Formula	System	Method	Remark	⟨M–O⟩ bond length of 2-coordinated O at the higher-vacuum-level termination [Å]	⟨q_Bader⟩ of O bound to 2 cations at the higher-E_vac surface [e]	⟨M–O⟩ bond length of 4-coordinated O at the higher-vacuum-level termination [Å]	⟨q_Bader⟩ of O bound to 4 cations at the higher-E_vac surface [e]
freestanding (100)-oriented monoclinic Hf0.5Zr0.5O2 (P21/c) thin film with a thickness of 3 cation layers	interleaved Hf and Zr atomic planes, adsorbate-free	r2SCAN+rVV10	not checked against measurements; it may have no barrier to the lower form; only metastable	1.97	-1.21	2.26	-1.37